r2SCAN+rVV10 gives a ferroelectric Pca2_1 HfO2(001) film sandwiched between Ti-terminated TiB2(0001) electrodes under short-circuit conditions (8 cation planes thick, AlB2-type TiB2 strained to fit the film, abrupt single-domain model, polarization counted from cubic fluorite, at the interface that the polarization points toward) (remark: not checked against measurements; the film reconstructed here) an interfacial O–Ti contact density (O in the film, Ti in the electrode) of 22.9 per nm², a shortest distance from a film oxygen atom to an electrode titanium atom of 2.08 Å, an average O–Ti contact length (O in the film, Ti in the electrode) of 2.20 Å, an interfacial Hf–Ti contact density (Hf in the film, Ti in the electrode) of 25.5 per nm², a shortest distance from a film hafnium atom to an electrode titanium atom of 2.85 Å and an average Hf–Ti contact length (Hf in the film, Ti in the electrode) of 3.26 Å.
r2SCAN+rVV10 predicts that a ferroelectric Pca2_1 Hf0.5Zr0.5O2(001) film sandwiched between Ti-terminated TiN(111) electrodes under short-circuit conditions (8 cation planes thick, ordered alloy, rock-salt TiN strained to fit the film, abrupt single-domain model, polarization counted from cubic fluorite, with Sc in place of all the outermost cations and 1/2 O removed for each outermost cation at its top interface, polarized away from the top interface, at the interface that the polarization points away from) (remark: not checked against measurements; the film became distorted at an interface; the film reconstructed here) has an interfacial O–Ti contact density (O in the film, Ti in the electrode) of 15.1 per nm², a shortest distance from a film oxygen atom to an electrode titanium atom of 2.03 Å, an average O–Ti contact length (O in the film, Ti in the electrode) of 2.12 Å, an interfacial Sc–Ti contact density (Sc in the film, Ti in the electrode) of 24.0 per nm², a shortest distance from a film scandium atom to an electrode titanium atom of 2.94 Å and an average Sc–Ti contact length (Sc in the film, Ti in the electrode) of 3.40 Å.